First-principles data

- Ta4GaTe4Se4 (#216), (100) surface plane: r²SCAN+rVV10 ionization potential (IP) 4.9 eV